Simulation summary

Within r2SCAN meta-GGA, a Ga atom (bonded to 4 O; 3.91 Å from the defect) at interstitial H (charge -1; as H on metal; nearest metals In at 1.8 Å, In at 1.9 Å, Ga at 3.1 Å, In at 3.2 Å and In at 3.4 Å) in amorphous In-Ga mixed oxide with a molar In-to-Ga ratio of 3:1 (remark: such values missed their lab check; a learned potential made the glass; usually not the lowest form at this charge; includes a lasting rearrangement of the glass) is found to have a quadrupole coupling C_Q of ⁷¹Ga of 17.7 MHz and a field-gradient asymmetry η of 0.53. Within HSE06 on r2SCAN geometries, a Ga atom (bonded to 4 O; 2.97 Å from the defect) at an O vacancy holding one H (charge +1; as H on metal; the missing O was bonded to 2 In and 1 Zn; nearest metals Zn at 2.1 Å, In at 2.1 Å, In at 2.1 Å, Ga at 3.0 Å and Zn at 3.5 Å) in a-InGaZnO4 (cooling rate 3 K/ps) (remark: such values missed their lab check; a learned potential made the glass; the sign means little, as η is near 1) is found to have a quadrupole coupling C_Q of ⁷¹Ga of -19.3 MHz. Within LAK on r2SCAN geometries, a Ga atom (with a share of the trapped electrons; neighbours O at 1.84, 1.85 and 1.98 Å; nearest metal Ga at 2.51 Å; 1.45 Å from the defect) at an O vacancy (charge 0; the missing O was bonded to 2 Ga and 2 Zn; nearest metals Ga at 1.4 Å, Ga at 1.6 Å, Zn at 2.3 Å, Zn at 2.8 Å and Zn at 2.9 Å) in amorphous Ga-Zn mixed oxide with a molar Ga-to-Zn ratio of 1:1 (remark: such values missed their lab check; a learned potential made the glass) is found to have a quadrupole coupling C_Q of ⁷¹Ga of 20.1 MHz and a field-gradient asymmetry η of 0.62. A Ga atom (bonded to 5 O at 1.86 to 1.98 Å) in amorphous Ga2O3 (defect-free, quenched sample 3) was studied in HSE06 on r2SCAN geometries (remark: such values missed their lab check; a learned potential made the glass), where its quadrupole coupling C_Q of ⁷¹Ga equals 10.2 MHz. Within r2SCAN meta-GGA, a Ga atom (bonded to 6 O; to 5 O without the defect; 2.35 Å from the defect) at interstitial H (charge -1; as a hydroxyl; nearest metals Ga at 2.3 Å, Ga at 2.5 Å, In at 2.7 Å, Ga at 2.9 Å and In at 3.1 Å) in amorphous In-Ga mixed oxide with a molar In-to-Ga ratio of 1:2 (remark: such values missed their lab check; a learned potential made the glass; metals trap two of the electrons, and in HSE06 such forms are almost never as stable as charge +1) is found to have a quadrupole coupling C_Q of ⁷¹Ga of 10.3 MHz and a field-gradient asymmetry η of 0.61. Within LAK on r2SCAN geometries, a Ga atom (bonded to 4 O; 3.74 Å from the defect) (the lower in coupling of 2 such) at an O vacancy holding one H (charge +1; as H on metal; the missing O was bonded to 1 In and 2 Zn; nearest metals Zn at 1.8 Å, Zn at 1.9 Å, In at 2.8 Å, Zn at 2.8 Å and Zn at 3.3 Å) in a-InGaZnO (In:Ga:Zn = 1:1:2) (remark: such values missed their lab check; a learned potential made the glass) is found to have a quadrupole coupling C_Q of ⁷¹Ga of -13.7 MHz. A Ga atom (bonded to 4 O; 3.81 Å from the defect) at interstitial H (charge -1; as a hydroxyl; nearest metals Ga at 2.4 Å, In at 2.7 Å, In at 2.7 Å, In at 2.8 Å and In at 2.8 Å) in a-InGaZnO (In:Ga:Zn = 2:1:1) was studied in LAK on r2SCAN geometries (remark: such values missed their lab check; a learned potential made the glass; metals trap two of the electrons, and in HSE06 such forms are almost never as stable as charge +1), where its quadrupole coupling C_Q of ⁷¹Ga equals -21.0 MHz. A Ga atom (bonded to 4 O; 2.59 Å from the defect) at interstitial H (charge -1; as H on metal; nearest metals Zn at 1.7 Å, Zn at 1.7 Å, Ga at 2.6 Å, Zn at 2.7 Å and Ga at 3.0 Å) in amorphous In-Ga-Zn oxide (In:Ga:Zn = 1:3:6) was studied in HSE06 on r2SCAN geometries (remark: such values missed their lab check; a learned potential made the glass; usually not the lowest form at this charge), where its quadrupole coupling C_Q of ⁷¹Ga equals 20.3 MHz.